DFT results

PBEsol ΔSCF on r²SCAN+rVV10 geometries predicts that a surface Ir atom (bonded to 9 Ir, and to O of the adsorbate; 1.2 Å below the adsorbate-free surface's top heavy atom; one of 2 alike) beside intact adsorbed hexafluoroacetylacetone (enol) on Ir(111) surface with a 1/4 ML (2×2) oxygen overlayer in fcc hollow sites (coverage 0.98 per nm²) (remark: its lab check passed, but had no case like this; a bond of the surface opens) has an Ir 4f7/2 core-electron binding energy (CEBE) from EF on a scale anchored to one measured line of 60.53 eV and a ΔBE(Ir 4f7/2) vs. the substrate peak of -0.28 eV.